Computed values

Q: What does PBEsol give for gallium niobate (space group #12) (biaxial ε_∥ = +4.5%, (001) plane)?
A: The computed bandgap is 3.42 eV.

Q: What does HSE06@PBE give for AlGaIn₄N₆ (space group #143) (+4.5% [11-20]/[1-100] shear strain)?
A: The computed bandgap is 1.31 eV.

Q: What does B1WC give for Ca4BiSe2Cl (space group I4/mmm)?
A: The computed bandgap is 1.94 eV.

Q: What does HISS give for Sc3S4 (space group I-43d)?
A: The computed bandgap is 0.00 eV.